First-principles data

Crystal	Case	Functional	Remark	Result
amorphous-phase ZnSnO3	reaction Zn-O + H2O → Zn-OH + H-O of one molecule with one Zn-O bond, at a single typical bond 2.06 Å long, where the attacked zinc has 4 Zn–O bonds and the leaving oxygen has 3 O–Zn and 1 O–Sn bonds, the reacting one at 86°, 109° and 118° to the others	r2SCAN+rVV10	a learned potential made the glass; other bonds change too	ZPVE contribution to the reactant-complex energy (w.r.t. the infinitely separated molecule and glass) 0.09 eV; ZPE correction to the TS energy (relative to the gas-phase molecule and the empty glass) 0.10 eV; ZPE(products) − ZPE(free reactant molecule) − ZPE(empty glass) 0.13 eV
amorphous La2Si2O7	reaction La-O + H2 → La-H + H-O of one molecule with one La-O bond, at one 2.53 Å bond picked as typical, with the attacked La bonded to 8 O, and the leaving O to 4 La at angles of 93°, 103° and 111° to the bond	r2SCAN+rVV10	a learned potential made the glass; other bonds change too; counted from a lower form of the glass	ZPVE contribution to the reactant-complex energy (w.r.t. the infinitely separated molecule and glass) 0.19 eV; ZPE correction to the TS energy (relative to the gas-phase molecule and the empty glass) 0.20 eV; ZPE(products) − ZPE(free reactant molecule) − ZPE(empty glass) 0.20 eV
amorphous-phase ZrSiO4	reaction Si-O + NH3 → Si-NH2 + H-O of one molecule with one Si-O bond, scission of a representative 1.64 Å bond, with 4 O around the attacked silicon and 2 Si subtending 120° at the leaving oxygen	r2SCAN+rVV10	a learned potential made the glass; other bonds change too	ZPVE contribution to the reactant-complex energy (w.r.t. the infinitely separated molecule and glass) 0.15 eV; ZPE(products) − ZPE(free reactant molecule) − ZPE(empty glass) 0.17 eV
amorphous-phase Ga2O3	reaction Ga-O + HF → Ga-F + H-O of one molecule with one Ga-O bond, attack on the Ga of an GaO4 unit at one 1.84 Å bond chosen for a low saddle point, leaving O shared by 3 Ga at 94° and 118° to that bond	r2SCAN+rVV10	a learned potential made the glass	ZPVE contribution to the reactant-complex energy (w.r.t. the infinitely separated molecule and glass) 0.05 eV
amorphous silicon oxyfluoride (SiOF) whose F atomic fraction is 7% (represented by Si36F8O68)	reaction Si-O + H2S → Si-SH + H-O of one molecule with one Si-O bond, at one 1.59 Å bond picked as typical, with the attacked Si bonded to 1 F and 3 O, and the leaving O to 2 Si at an angle of 153° to the bond	r2SCAN+rVV10	the glass is a bond-switching model	ZPVE contribution to the reactant-complex energy (w.r.t. the infinitely separated molecule and glass) 0.07 eV
amorphous SiC:H dielectric whose H atomic fraction is 42% (represented by Si40C44H60)	reaction Si-C + H2S → Si-SH + H-C of one molecule with one Si-C bond, d(Si–C) = 1.89 Å, bond selected for a low-lying product, attacked Si 4-fold coordinated by C, leaving C bonded to 1 H and 3 Si, angles 84°, 113°, 116° to the bond	r2SCAN+rVV10	the glass is a bond-switching model	ZPVE contribution to the reactant-complex energy (w.r.t. the infinitely separated molecule and glass) 0.09 eV; ZPE(products) − ZPE(free reactant molecule) − ZPE(empty glass) 0.15 eV
amorphous-phase Ta2O5	reaction Ta-O + H2S → Ta-SH + H-O of one molecule with one Ta-O bond, scission of a representative 2.02 Å bond, with 6 O around the attacked tantalum and 2 Ta subtending 167° at the leaving oxygen	r2SCAN+rVV10	a learned potential made the glass; other bonds change too	ZPVE contribution to the reactant-complex energy (w.r.t. the infinitely separated molecule and glass) 0.15 eV